We ran PBEsol on r2SCAN+rVV10 geometries on a substrate-free HfO2 film with a thickness of 6 cation layers, cut parallel to the (100) plane of the polar Pca21 crystal (c-axis polarization, NH-for-O substitution on both sides of the slab (2 per side, cell area 25 Å²)) (remark: not checked against measurements) and found that its surface energy (mean of both faces, relative to the crystal and free NH3 and H2O at 0 K) is 2.84 J/m², its energy relative to the bulk monoclinic (P21/c) phase and free NH3 and H2O at 0 K is 806.8 meV per cation, its energy of the crystal that it was cut from relative to the bulk monoclinic (P21/c) phase is 60.0 meV per cation and its energy change from the bare film (per O replaced by NH, taking up NH3 and giving off H2O, negative if favorable) is 0.953 eV.
When a substrate-free ZrO2 film with a thickness of 6 cation layers, cut parallel to the (100) plane of the polar Pca21 crystal (polar axis along [001], (2×1) surface cell, no adsorbates) is calculated with r2SCAN on r2SCAN+rVV10 geometries (remark: not checked against measurements), the surface energy (mean of both faces) is 1.50 J/m², the energy relative to the bulk monoclinic (P21/c) phase is 452.8 meV per cation, the energy of the crystal that it was cut from relative to the bulk monoclinic (P21/c) phase is 50.0 meV per cation and the magnitude of the difference between its faces' vacuum levels is 0.00 eV.
When a substrate-free Hf0.5Zr0.5O2 film with a thickness of 6 cation layers, cut parallel to the (101) plane of the polar Pca21 crystal (polar axis [001], Hf planes alternating with Zr planes, adsorbed F⁻ (positive face) and F on O sites (negative face), each at a coverage of 1 per 37 Å²) is calculated with r2SCAN on r2SCAN+rVV10 geometries (remark: not checked against measurements), the surface energy (mean of both faces, relative to the crystal and free HF and H2O at 0 K) is 1.03 J/m², the energy relative to the bulk monoclinic (P21/c) phase and free HF and H2O at 0 K is 449.4 meV per cation, the energy of the crystal that it was cut from relative to the bulk monoclinic (P21/c) phase is 54.6 meV per cation, the energy change from the bare film (per pair of charges put on the faces, taking up HF and giving off H2O, negative if favorable) is -3.826 eV and the vacuum level at the polarization's positive face minus that at its negative face is -0.33 eV.